Simulation summary

a-In-Ga-O (cation ratio In:Ga = 2:1), In atom (bonded to 6 O; 3.52 Å from the defect) at interstitial H (charge +1; as a hydroxyl; nearest metals In at 2.6 Å, Ga at 2.6 Å, In at 2.7 Å, In at 2.8 Å and In at 3.5 Å)
functional: HSE06 on r2SCAN geometries
remark: such values missed their lab check, which had only other elements; a learned potential made the glass
quadrupole coupling C_Q of ¹¹⁵In: 324 MHz

monoclinic ZrO2 in P21/c, C on O's site, threefold O site, charge -2, no free-carrier scattering, 1e20 defects/cm³, averaged over directions
functional: r2SCAN + T-matrix and Boltzmann transport
remark: this method missed its lab check on dopants that give free carriers; the host's anharmonic force constants fit less well than usual
lattice thermal conductivity at 300 K (with only the defect's mass change): 10.8 W/(m K)

interstitial O atom in the vicinity of the a-HfO2/a-In2O3 interface, 2.4 Å into the amorphous HfO2 from interface 1, bonded to 1 Hf + 2 O at charge +2, bonded to 2 Hf + 2 In at charge -2
functional: HSE06
remark: one site in one model; one charge is only metastable; the defect moves or rebonds away from this site; this method missed its lab check
transition level above valence band of amorphous In2O3 (0/-1): 2.05 eV
transition level below conduction band of amorphous In2O3 (0/-1): -0.01 eV
transition level above valence band of amorphous HfO2 (0/-1): 2.34 eV
transition level below conduction band of amorphous HfO2 (0/-1): 3.21 eV

β-Si3N4(0001) with 6.0 NH2 and 6.0 NH per nm², etch step (*N)2(*NH)SiF + HF(g) + NH3(g) → (*N)(*NH)SiF2 + *NH + NH3(g) (HF breaking the Si-N back bond (to *N), with NH3 as the proton's relay), 1.50 nm² cell
functional: RPBE//r2SCAN+rVV10
remark: r2SCAN+rVV10 missed its lab check on barriers; a higher saddle may lie on the way; the saddle covers only a later part of the step
activation barrier (from the adsorbed state): 1.39 eV
transition-state energy (relative to the separated reactants): 0.93 eV

HF2⁻-mediated Si–N bond breaking in the Si(NHSiH3)(OH)2-NHSiH3 cluster model of silicon nitride in water, 3 further explicit waters, etchant at 1 mol/L, associative path
functional: PBE0-D3(BJ)/SMD//B3LYP-D4
remark: this method missed its lab check
Gibbs energy of the first intermediate relative to the separated reactants (adduct, 25 °C): 32.9 kJ/mol
Gibbs energy of the second transition state relative to the separated reactants (2 H transfers, 25 °C): 54.4 kJ/mol
Gibbs energy of the second intermediate relative to the separated reactants (adduct, 25 °C): 11.1 kJ/mol
Gibbs energy of the third intermediate relative to the separated reactants (adduct, 25 °C): 10.3 kJ/mol

monoclinic hafnium oxide, In at the Hf position paired with In at the Hf position, charge -1, spin 1/2, about C1 symmetry, nucleus: Hf with 7 O at 2.01 to 2.26 Å, 3.65 Å from the atom with the most spin
functional: r2SCAN on HSE06 geometries
remark: this charge is never the stable one
net spin on the atom (in its Voronoi cell): -0.002 electrons

clean (110)-oriented molybdenum surface, one impact of a neutral 5 eV Cl atom, incident along the normal, on a line that passes 0.87 Å from Mo at the top and 0.84 Å from Mo 2.1 Å below the top, slab at 0 K, depths below the host's highest atom, negative above it
functional: r2SCAN molecular dynamics
remark: one trajectory, not a mean
kinetic energy of the projectile (at 1.3 fs): 7.11 eV
kinetic energy of the projectile (at 11.1 fs): 8.17 eV
kinetic energy of the projectile (at 20.4 fs): 8.78 eV
kinetic energy of the projectile (at 32.3 fs): 2.76 eV
kinetic energy of the projectile (at 46.8 fs): 4.24 eV
kinetic energy of the projectile (at 59.9 fs): 4.31 eV

zincblende gallium phosphide in F-43m, Cd at the Ga position paired with a vacant P site, charge +1, spin 1/2, about Cs symmetry, nucleus: Ga with 4 P at 2.36 to 2.39 Å, 3.68 Å from the atom with the most spin, mean of 2 alike, the lower in isotropic coupling's size of 2 such
functional: HSE06
remark: this charge is never the stable one; the isotropic part lacks core polarization
principal ⁶⁹Ga hyperfine value (smallest in size): 14.4 MHz
principal ⁶⁹Ga hyperfine value (middle in size): 14.7 MHz
principal ⁶⁹Ga hyperfine value (largest in size): 20.3 MHz

amorphous InGaZnO4 with 6.9 OH per nm², C atom (in C8H18N2W; bonded to 3 H and C; one of 6 alike) of the adsorbed product of the step O-H* + O-W(NtBu)2(NMe2)* → (O)2W(NtBu)2* + HNMe2 (earlier: W(NtBu)2(NMe2)2 binds at O-H and loses NMe2 as HNMe2), coverage 0.86 per nm²
functional: HSE06 ΔSCF on r2SCAN+rVV10 geometries
remark: its lab check passed, but had no case like this; one small patch, and a learned potential made the glass; the surface is metastable, as it has a lower form; the product may have lower forms
core-level C 1s binding energy (from the vacuum level of the adsorbate-free surface, calibrated to one measured line): 289.75 eV

Y-doped polar orthorhombic HfO2 (Pca2₁) with Y on 6.25% of cation sites and charge-compensating vacancies on 1.56% of O sites, (111) film at -1% biaxial strain, one quasi-random Hf30Y2O63 cell, uniform polarization reversal with oxygen crossing the cation planes, through Pbcm
functional: HSE06 on r2SCAN+rVV10 geometries
remark: not checked against measurements
switching barrier: 185.3 meV per formula unit

interstitial hydrogen in amorphous indium tin oxide (In:Sn = 9:1), 153-atom sample no. 3
functional: DD-PBE0
remark: a learned potential made the glass; the activation energy is too high, to judge by measurements on In-Ga-Zn oxides
long-range migration barrier from the deepest site (charge +1): 1.25 eV

the reaction iPr-amd* → CH3CH(CH3)NC(CH2)NCH(CH3)CH3* + H* on Al/Cu-terminated η2-CuAl(001) (axes b < c < a), iPr-amd: N,N'-diisopropylacetamidinate
functional: harmonic transition-state theory on RPBE//rev-vdW-DF2
log10 of the forward rate constant in s⁻¹ (200 °C): -3.9
log10 of the forward rate constant in s⁻¹ (300 °C): -1.0
log10 of the forward rate constant in s⁻¹ (400 °C): 1.1
log10 of the backward rate constant in s⁻¹ (300 °C, per site at unit coverages): 5.0

CH2CCHC(ads) → CHCCHC(ads) + H(ads) on RuAl(110) with mixed Al/Ru termination
functional: optB88-vdW//rev-vdW-DF2
remark: the same calculation in rev-vdW-DF2 missed its lab check
activation barrier from the adsorbed reactant: 0.45 eV

amorphous 3:1:2 indium-gallium-zinc oxide, 18 O atoms (those within 4 Å of the defect) at an O vacancy holding two H (charge 0; as two H on metals; the missing O was bonded to 4 In; nearest metals In at 2.1 Å, In at 2.2 Å, In at 2.5 Å, In at 2.5 Å and Ga at 3.6 Å)
functional: r2SCAN
remark: not checked against measurements; a learned potential made the glass
mean initial-state O 1s binding-energy shift (relative to the same atoms without the defect): 0.16 eV

P at the coincidence interface between Mo(110) and bilayer graphene, one solute atom per 1.12 nm², matched at 16:22 surface cells, rotated by 6.2°, graphene strained by -0.1% and -2.6%
functional: r2SCAN+rVV10
remark: not checked against measurements; an idealized interface, with no sites tried inside the graphene
free-surface segregation energy from a substitutional site in bulk Mo (negative if bound) (solute on the Mo fracture surface): -2.49 eV

surface obtained by adding 1.1 O atoms per nm² to bare Al(110), recoil ejection of AlO from the surface, kick along the outward normal to the group AlO as a whole with ligands that it shared with its neighbours, which has 6 Al-Al and 2 O-Al bonds to the surface and whose Al lies 0.43 Å below the highest atom, 0.90 nm² cell at 0 K, one trajectory after a recoil of 6.105 eV
functional: r2SCAN molecular dynamics
gain in potential energy (at 9.97 fs): 0.76 eV
gain in potential energy (at 20.9 fs): 1.67 eV
gain in potential energy (at 34.32 fs): 1.83 eV
gain in potential energy (at 50.14 fs): 1.93 eV
gain in potential energy (at 64.28 fs): 2.02 eV
gain in potential energy (at 80.74 fs): 2.71 eV